Simulation summary

Sc2Au2CdCu (I4/mmm)
functional: DFT (LDA)
near-Fermi-level density of states (DOS, window half-width ≈ 0.4 eV): 0.342 states/eV per atom